First-principles data

| Crystal | System | Method | Wiberg bond order of the Cu–O bond to the ligand | Cu–OH Wiberg bond index | WBI_min(Cu–OH2) | WBI_max(Cu–OH₂) |
|---|---|---|---|---|---|---|
| [Cu(NO<sub>3</sub>)(OH)(H<sub>2</sub>O)<sub>4</sub>] in aqueous solution | octahedral, doublet, ligand bound by 1 O; ligand, in any protonation state: nitrate | ωB97M-V/SMD//B3LYP-D4 with no outer waters | 0.16 | 0.36 | 0.06 | 0.15 |